Computed values

N12 gives Ag1 Au1 (space group No. 51) (on the lattice of PdAu) (remark: without LO-TO splitting) a maximum zone-center phonon frequency (no LO-TO splitting) of 190 cm^-1.

rev-vdW-DF2 predicts that AgTlS (space group P4/nmm) (remark: without LO-TO splitting) has a maximum zone-center phonon frequency (no LO-TO splitting) of 222 cm^-1.

PBEsol predicts that Na2 S4 Sn1 Sr1 (space group No. 121) (remark: without LO-TO splitting) has a maximum zone-center phonon frequency (no LO-TO splitting) of 336 cm^-1.

LDA gives Au1 S2 Sc1 (space group No. 166) (remark: without LO-TO splitting) a maximum zone-center phonon frequency (no LO-TO splitting) of 429 cm^-1.

MACE-MPA-0 (machine-learned potential) predicts that CaCu2O3 (space group Cmmm) (remark: without LO-TO splitting) has a maximum zone-center phonon frequency (no LO-TO splitting) of 564 cm^-1.

PBEsol+D3(BJ) gives oxygen (space group No. 136) (remark: doubtful: it relaxed to a cell whose proportions differ from the given one's by over 8%; without LO-TO splitting) a maximum zone-center phonon frequency (no LO-TO splitting) of 1598 cm^-1.

MACE-MPA-0 (machine-learned potential) gives Ga4N3P (space group P3m1) (remark: without LO-TO splitting) a maximum zone-center phonon frequency (no LO-TO splitting) of 586 cm^-1.

vdW-DF2 gives Au1 P1 S2 (space group No. 6) (+2% biaxial strain in the (100) plane) (remark: without LO-TO splitting) a maximum zone-center phonon frequency (no LO-TO splitting) of 514 cm^-1.

HSE03 predicts that Ag1 In1 Rh2 (space group No. 123) (remark: without LO-TO splitting) has a maximum zone-center phonon frequency (no LO-TO splitting) of 197 cm^-1.

BEEF-vdW predicts that Al1 As1 Se1 Zn1 (space group No. 160) (remark: without LO-TO splitting) has a maximum zone-center phonon frequency (no LO-TO splitting) of 351 cm^-1.

SevenNet-0 (machine-learned potential) predicts that In1 Y4 Zn1 (space group No. 123) (remark: without LO-TO splitting) has a maximum zone-center phonon frequency (no LO-TO splitting) of 130 cm^-1.

HSE06 predicts that Bi2 In2 Sn1 (space group No. 12) (remark: without LO-TO splitting) has a maximum zone-center phonon frequency (no LO-TO splitting) of 112 cm^-1.

SevenNet-l3i5 (machine-learned potential) gives Ti2Ru2NiCuAl2 (space group P-4m2) (remark: without LO-TO splitting) a maximum zone-center phonon frequency (no LO-TO splitting) of 307 cm^-1.

r2SCAN predicts that Cd3 Hg2 Se1 Te4 (space group No. 160) (-1.6% biaxial strain in the (10-10) plane) (remark: without LO-TO splitting) has a maximum zone-center phonon frequency (no LO-TO splitting) of 168 cm^-1.

r2SCAN gives Hg3Zn2SeTe4 (space group R3m) (remark: without LO-TO splitting) a maximum zone-center phonon frequency (no LO-TO splitting) of 187 cm^-1.

PBEsol gives Al3 As3 Bi1 Ga1 (space group No. 160) (remark: without LO-TO splitting) a maximum zone-center phonon frequency (no LO-TO splitting) of 356 cm^-1.